First-principles data

Formula & Space group & Case & Functional & ΔE$_{ads}$ of undissociated O$_2$ at the r²SCAN level [eV] \\
\hline
zirconium tin carbide (Zr$_9$Sn$_3$C$_8$) & R-3m, rhombohedral & (0001)-oriented surface & r²SCAN & -1.19 \\